{"formula": "RuCp2 adsorbed on α-cristobalite SiO2(101) with 4.9 Si-H per nm²", "case": "coverage 0.61 per nm², intact", "xc": "r2SCAN+rVV10", "shortest nonbonded H···Si distance between adsorbate H and surface Si [Å]": 3.04}